Computed values

1. bilayer of GaSe-type Ga2SeTe (Te-Ga-Ga-Se from the bottom) on ZrSe2 in AbC CbbC stacking, stacking sequence read from the bottom up, capital letters denote anions, lattice-matched by strain: HSE06-D3(BJ) on r2SCAN+rVV10 geometries (remark: not checked against measurements; sensitive to the layer spacing, which this method didn't relax) energy relative to AbC AccA stacking 138.06 meV per unit cell